Computed values

CdNi4Tb (space group F-43m, #216)
functional: DFT (r2SCAN)
bulk modulus: 146 GPa

tetragonal intermetallic VMn<sub>2</sub>Al<sub>3</sub> (space group P4mm)
functional: DFT (r2SCAN)
bulk modulus: 96 GPa

tetragonal lithium tantalum oxide (Li<sub>4</sub>TaO<sub>5</sub>) (space group I4/m)
functional: DFT (r2SCAN)
bulk modulus: 92 GPa

triclinic NbNiLaBaO<sub>6</sub> (space group P1)
functional: r2SCAN+U
bulk modulus: 152 GPa

Y2Se2S (space group Immm)
functional: r2SCAN+rVV10
bulk modulus: 51 GPa

CaInAlF6 (space group P312)
functional: DFT (r2SCAN)
bulk modulus: 35 GPa

hexagonal strontium niobium sulfide (SrNb<sub>3</sub>S<sub>6</sub>) (space group P6<sub>3</sub>/mcm)
functional: DFT (r2SCAN)
bulk modulus: 66 GPa

monoclinic cesium chloride (CsCl<sub>4</sub>) (space group P2<sub>1</sub>/c)
functional: r2SCAN+rVV10
bulk modulus: 12 GPa

cubic barium iridium arsenide (BaIrAs) (space group P2<sub>1</sub>3)
functional: r2SCAN+rVV10
bulk modulus: 91 GPa

rhombohedral calcium palladium silicide (Ca<sub>2</sub>PdSi) (space group R3m)
functional: r2SCAN+rVV10
bulk modulus: 30 GPa

tetragonal strontium magnesium zinc germanide (SrMgZnGe<sub>2</sub>) (space group I-4m2)
functional: DFT (r2SCAN)
bulk modulus: 56 GPa

monoclinic barium palladium selenide (Ba<sub>6</sub>PdSe<sub>5</sub>) (space group C2/m)
functional: r2SCAN+rVV10
bulk modulus: 39 GPa

rhombohedral intermetallic Ba<sub>2</sub>CoIrGa<sub>6</sub> (space group R-3m)
functional: DFT (r2SCAN)
bulk modulus: 81 GPa

orthorhombic intermetallic ScPd<sub>5</sub>Au<sub>2</sub> (space group Pbam)
functional: DFT (r2SCAN)
bulk modulus: 166 GPa

rhombohedral strontium hafnium antimonide (SrHfSb<sub>2</sub>) (space group R-3m)
functional: r2SCAN+rVV10
bulk modulus: 59 GPa

tetragonal intermetallic HfPd<sub>12</sub>In<sub>3</sub> (space group P4/mmm)
functional: DFT (r2SCAN)
bulk modulus: 166 GPa

Sc5VN6 (space group C2/m)
functional: DFT (r2SCAN)
bulk modulus: 213 GPa

Ba2NiZn4 (space group I4/mmm)
functional: DFT (r2SCAN)
bulk modulus: 36 GPa

Ca4Ag3In (space group R-3m)
functional: DFT (r2SCAN)
bulk modulus: 40 GPa

triclinic C<sub>14</sub>H<sub>22</sub>Cl<sub>4</sub>N<sub>4</sub> (space group P-1)
functional: r2SCAN+rVV10
bulk modulus: 16 GPa

BaCaSn2O6 (space group Pmn21)
functional: DFT (r2SCAN)
bulk modulus: 157 GPa

orthorhombic hafnium platinum silicide (HfPtSi) (space group Pnma)
functional: DFT (r2SCAN)
bulk modulus: 206 GPa

tetragonal strontium gold fluoride (SrAu<sub>2</sub>F<sub>8</sub>) (space group I-4)
functional: DFT (r2SCAN)
bulk modulus: 28 GPa

K6Ti2O7 (space group P21/c)
functional: DFT (r2SCAN)
bulk modulus: 37 GPa